Computed values

Within rev-vdW-DF2, the reaction cyclo[CCCH2CHCHCHCH2CH]* + O* → cyclo[CCCH2CHCHCCH2CH]* + OH* on Rh(111) is found to have a C-H distance in the transition state (breaking bond) of 1.45 Å, a H-O distance in the transition state (forming bond) of 1.23 Å, a magnitude of the transition state's imaginary frequency (rigid slab) of 1596 cm-1, a net Bader charge on the adsorbate in the transition state of -1.00 e and a zero-point correction to the forward barrier of -0.18 eV.

Within rev-vdW-DF2, the elementary step HCOOH* → COOH* + H* on Cl-covered Mo(110) with 5.3 preadsorbed Cl atoms per nm² (1.12 nm² cell) (remark: the barrier may be too high, as the path starts above the reactants' lowest state; the layer rearranges into a higher form than its reference, and a lower one may exist) is found to have a C-H distance in the transition state (breaking bond) of 1.30 Å, a magnitude of the transition state's imaginary frequency (rigid slab) of 90 cm-1, a net Bader charge on the adsorbate in the transition state of -0.85 e and a zero-point correction to the forward barrier of -0.11 eV.

Within rev-vdW-DF2, the reaction CHNH2* → CNH2* + H* on Si-terminated ZrSi2(021) (axes c < a < b) is found to have a C-H distance in the transition state (breaking bond) of 1.59 Å, a magnitude of the transition state's imaginary frequency (rigid slab) of 1173 cm-1, a net Bader charge on the adsorbate in the transition state of -1.32 e and a zero-point correction to the forward barrier of -0.16 eV.

C2H5* dissociation to CH3CH* + H* at the (0001) surface of ruthenium was studied in rev-vdW-DF2, where its C-H distance in the transition state (breaking bond) equals 1.54 Å, its magnitude of the transition state's imaginary frequency (rigid slab) equals 762 cm-1, its net Bader charge on the adsorbate in the transition state equals -0.33 e and its zero-point correction to the forward barrier equals -0.13 eV.

the reaction cyclo[C(O)CCHCHCHCHCHCH]* + O* → cyclo[C(O)CCCHCHCHCHCH]* + OH* on Cu(111) was studied in rev-vdW-DF2, where its C-H distance in the transition state (breaking bond) equals 1.47 Å, its H-O distance in the transition state (forming bond) equals 1.15 Å, its magnitude of the transition state's imaginary frequency (rigid slab) equals 1184 cm-1, its net Bader charge on the adsorbate in the transition state equals -1.57 e and its zero-point correction to the forward barrier equals -0.20 eV.

the decomposition of chemisorbed or physisorbed HCHO to surface-bound HCO and H on Al/Rh-terminated RhAl(110) was studied in rev-vdW-DF2, where its C-H distance in the transition state (breaking bond) equals 1.55 Å, its magnitude of the transition state's imaginary frequency (rigid slab) equals 670 cm-1, its net Bader charge on the adsorbate in the transition state equals -0.83 e and its zero-point correction to the forward barrier equals -0.16 eV.

the reaction C2H5* + O* → C2H4* + OH* on the Co(0001) surface was studied in rev-vdW-DF2, where its C-H distance in the transition state (breaking bond) equals 1.57 Å, its H-O distance in the transition state (forming bond) equals 1.30 Å, its magnitude of the transition state's imaginary frequency (rigid slab) equals 1470 cm-1, its net Bader charge on the adsorbate in the transition state equals -1.06 e and its zero-point correction to the forward barrier equals -0.16 eV.

Within rev-vdW-DF2, the reaction CH3* → CH2* + H* on Pt(111) is found to have a C-H distance in the transition state (breaking bond) of 1.54 Å, a magnitude of the transition state's imaginary frequency (rigid slab) of 755 cm-1, a net Bader charge on the adsorbate in the transition state of 0.03 e and a zero-point correction to the forward barrier of -0.12 eV.

*CH3NC(CH3)N → *CH3NC(CH2)N + *H on RuAl(100) (Al-terminated) was studied in rev-vdW-DF2, where its C-H distance in the transition state (breaking bond) equals 1.55 Å, its magnitude of the transition state's imaginary frequency (rigid slab) equals 1304 cm-1, its net Bader charge on the adsorbate in the transition state equals -2.27 e and its zero-point correction to the forward barrier equals -0.16 eV.

CH3CH2CH* dissociation to CH3CH2C* + H* at the (111) surface of nickel was studied in rev-vdW-DF2 (remark: the saddle is mainly another motion than the bond's breaking), where its C-H distance in the transition state (breaking bond) equals 1.27 Å, its magnitude of the transition state's imaginary frequency (rigid slab) equals 100 cm-1, its net Bader charge on the adsorbate in the transition state equals -0.31 e and its zero-point correction to the forward barrier equals -0.09 eV.

Within rev-vdW-DF2, C2H2* → CHC* + H* on the Si-terminated (10-11) surface of hexagonal MoSi2 is found to have a C-H distance in the transition state (breaking bond) of 1.71 Å, a magnitude of the transition state's imaginary frequency (rigid slab) of 995 cm-1, a net Bader charge on the adsorbate in the transition state of -2.34 e and a zero-point correction to the forward barrier of -0.16 eV.

Within rev-vdW-DF2, the decomposition of chemisorbed or physisorbed CH2NH2 to surface-bound CHNH2 and H on Co/Si-terminated CoSi(100) (remark: the barrier may be too low, as DFT didn't follow the whole path) is found to have a C-H distance in the transition state (breaking bond) of 1.62 Å, a magnitude of the transition state's imaginary frequency (rigid slab) of 590 cm-1, a net Bader charge on the adsorbate in the transition state of 0.07 e and a zero-point correction to the forward barrier of -0.19 eV.

the reaction Cu(iPr-amd)* → Cu(CH3CH(CH2)NC(CH3)NCH(CH3)CH3)* + H* on Al-terminated θ-CuAl2(001) precovered with 3.8 CH3 per nm² (1.83 nm² cell, iPr-amd: N,N'-diisopropylacetamidinate) was studied in rev-vdW-DF2 (remark: the surface itself rearranges; the search may have missed a lower arrangement of the layer), where its C-H distance in the transition state (breaking bond) equals 1.58 Å, its magnitude of the transition state's imaginary frequency (rigid slab) equals 1256 cm-1, its net Bader charge on the adsorbate in the transition state equals -1.96 e and its zero-point correction to the forward barrier equals -0.19 eV.

the reaction Co(tmeda)* → Co(CH3N(CH3)CH2CHN(CH3)CH3)* + H* on Si-terminated CoSi2(111) (tmeda: tetramethylethylenediamine) was studied in rev-vdW-DF2 (remark: the barrier may be too low, as DFT didn't follow the whole path), where its C-H distance in the transition state (breaking bond) equals 1.43 Å, its magnitude of the transition state's imaginary frequency (rigid slab) equals 765 cm-1, its net Bader charge on the adsorbate in the transition state equals 0.21 e and its zero-point correction to the forward barrier equals -0.16 eV.

the reaction Ir(C2H4)2(Cp)* → Ir(cyclo[CCHCHCHCH])(C2H4)2* + H* on Si-terminated IrSi(011) (axes b < a < c) was studied in rev-vdW-DF2, where its C-H distance in the transition state (breaking bond) equals 1.50 Å, its magnitude of the transition state's imaginary frequency (rigid slab) equals 783 cm-1, its net Bader charge on the adsorbate in the transition state equals -0.13 e and its zero-point correction to the forward barrier equals -0.19 eV.

Within rev-vdW-DF2, C2H6* dissociation to C2H5* + H* at the (111) surface of iridium is found to have a C-H distance in the transition state (breaking bond) of 1.52 Å, a magnitude of the transition state's imaginary frequency (rigid slab) of 852 cm-1, a net Bader charge on the adsorbate in the transition state of 0.08 e and a zero-point correction to the forward barrier of -0.11 eV.

Within rev-vdW-DF2, formation of cyclo[CH2CH2CH2CH2CH2CH]* and H* from cyclo[CH2CH2CH2CH2CH2CH2]* on the TiN(100) facet with N/Ti termination is found to have a C-H distance in the transition state (breaking bond) of 1.71 Å, a magnitude of the transition state's imaginary frequency (rigid slab) of 246 cm-1, a net Bader charge on the adsorbate in the transition state of -0.16 e and a zero-point correction to the forward barrier of -0.15 eV.

Within rev-vdW-DF2, bond scission in adsorbed CH2NH2 yielding CHNH2* + H* on the Si/Ti-terminated (131) plane of the C54 polymorph of TiSi2 (Miller indices for a < b < c) is found to have a C-H distance in the transition state (breaking bond) of 1.68 Å, a magnitude of the transition state's imaginary frequency (rigid slab) of 1055 cm-1, a net Bader charge on the adsorbate in the transition state of -1.11 e and a zero-point correction to the forward barrier of -0.18 eV.

the reaction CH3CH2CH3* → CH3CHCH3* + H* on Al-terminated γ-TiAl(110) was studied in rev-vdW-DF2, where its C-H distance in the transition state (breaking bond) equals 1.66 Å, its magnitude of the transition state's imaginary frequency (rigid slab) equals 1272 cm-1, its net Bader charge on the adsorbate in the transition state equals -0.77 e and its zero-point correction to the forward barrier equals -0.20 eV.

the reaction Ni(dmap)2* → Ni(CH3N(CH3)CH2C(CH3)O)(dmap)* + H* on Ni/Si-terminated NiSi(111) (dmap: 1-dimethylamino-2-propoxide) was studied in rev-vdW-DF2, where its C-H distance in the transition state (breaking bond) equals 1.98 Å, its magnitude of the transition state's imaginary frequency (rigid slab) equals 111 cm-1, its net Bader charge on the adsorbate in the transition state equals -0.44 e and its zero-point correction to the forward barrier equals -0.19 eV.

dissociation of surface-bound cyclo[CH2CH2CH2CH2CH] into cyclo[CH2CH2CH2CHCH]* and H* on Mo3Si(110) terminated by Si was studied in rev-vdW-DF2, where its C-H distance in the transition state (breaking bond) equals 1.66 Å, its magnitude of the transition state's imaginary frequency (rigid slab) equals 726 cm-1, its net Bader charge on the adsorbate in the transition state equals -0.97 e and its zero-point correction to the forward barrier equals -0.16 eV.

the decomposition of chemisorbed or physisorbed CH3C to surface-bound CH2C and H on Al/Sc-terminated Al3Sc(111) was studied in rev-vdW-DF2, where its C-H distance in the transition state (breaking bond) equals 1.71 Å, its magnitude of the transition state's imaginary frequency (rigid slab) equals 1015 cm-1, its net Bader charge on the adsorbate in the transition state equals -1.98 e and its zero-point correction to the forward barrier equals -0.15 eV.

Within rev-vdW-DF2, the decomposition of chemisorbed or physisorbed CH3C(C)CH3 to surface-bound CH3C(C)CH2 and H on Al/Co-terminated CoAl(110) is found to have a C-H distance in the transition state (breaking bond) of 1.58 Å, a magnitude of the transition state's imaginary frequency (rigid slab) of 970 cm-1, a net Bader charge on the adsorbate in the transition state of -0.95 e and a zero-point correction to the forward barrier of -0.19 eV.

surface decomposition of HCO* to CO* + H* on the Si termination of tetragonal-phase WSi2(112) was studied in rev-vdW-DF2, where its C-H distance in the transition state (breaking bond) equals 1.46 Å, its magnitude of the transition state's imaginary frequency (rigid slab) equals 563 cm-1, its net Bader charge on the adsorbate in the transition state equals -0.73 e and its zero-point correction to the forward barrier equals -0.18 eV.